Computed values

AlGaAs$_2$(112) [zincblende (110)]/BP(110) | r2SCAN+rVV10 | work of separation (WoS): 1.60 J/m^2 | shortest nearest-neighbor distance across the interface: 2.07 Å | interface dipole potential: -1.00 eV
cubic TaN(100)/monoclinic HfZrO$_4$(001) [ferroelectric hafnia (100)] | r2SCAN+rVV10 | shortest nearest-neighbor distance across the interface: 2.06 Å | interface dipole potential: -1.04 eV
TaSi$_2$/Si(100) interface, with interfacial In | r2SCAN with HSE06 band edges (remark: this method failed its lab check) | n-type SBH: 0.64 eV | p-type SBH: 0.48 eV
PbHf$_{0.25}$Sn$_{0.75}$O$_3$/KTa$_{0.25}$Nb$_{0.75}$O$_3$ heterojunction, (001) orientation, at the in-plane lattice constant of KTa$_{0.25}$Nb$_{0.75}$O$_3$ | a dielectric-dependent hybrid+SOC | ΔE$_v$ (PbHf$_{0.25}$Sn$_{0.75}$O$_3$ relative to KTa$_{0.25}$Nb$_{0.75}$O$_3$): 0.495 eV | calculated energy gap of PbHf$_{0.25}$Sn$_{0.75}$O$_3$: 3.357 eV | calculated energy gap of KTa$_{0.25}$Nb$_{0.75}$O$_3$: 3.019 eV
CdTe(110) contacted by Ti(10$\bar{1}$0) | r2SCAN+rVV10 with HSE06 band edges (remark: this method failed a lab check: a barrier's change between two metals on one substrate) | n-type SBH: -0.13 eV | p-type SBH: 1.42 eV [measured: Ti on CdTe: Schottky barrier for holes 1.15 eV]
Au(111)/K$_2$Pt(111) | r2SCAN+rVV10 | shortest nearest-neighbor distance across the interface: 2.69 Å | interface dipole potential: 3.21 eV
Bi(0001) deposited on Sr-ended cubic perovskite-type SrVO$_3$(001) | r2SCAN+rVV10 | interfacial cleavage energy: 0.55 J/m^2 | work of adhesion (limited to the metal's work of cohesion): 0.55 J/m^2 | angle of contact: 39 °
Rh(001) deposited on zircon-type HfSiO$_4$(100) | r2SCAN+rVV10 | equilibrium interface separation d$_{eq}$: 1.92 Å
VPd3 on InAs(110) | r2SCAN with HSE06 band edges (remark: this method failed its lab check) | n-type SBH: -0.34 eV | p-type SBH: 0.59 eV
PdSb/Ga$_2$AsP(001) interface | r2SCAN with HSE06 band edges (remark: this method failed its lab check) | n-type SBH: 1.17 eV | p-type SBH: 0.64 eV
amorphous SiO$_2$/largely crystalline HfO$_2$ with an oxide layer whose cations are 75% Ge and 25% In | r2SCAN with HSE06's opening (remark: a learned potential made the glass) | calculated band gap of the slab: 4.482 eV
Ge in place of Si at the interface of NiSi2(110) on Si(110), 1.59×10¹⁴ per cm² | hybrid DFT (HSE06) (remark: an idealized interface; the same calculation in r2SCAN failed its lab check) | total energy with the impurity replacing Si in the interior of Si minus that with it at the main interface site: 0.02 eV | energy at the substitutional site in the third Si atomic layer relative to the main interface site: 0.02 eV | ΔE (substituting for Si in Si atomic layer 2, relative to the main interface site): 0.00 eV | energy at the Si site in bulk NiSi$_2$ relative to the main interface site: 0.38 eV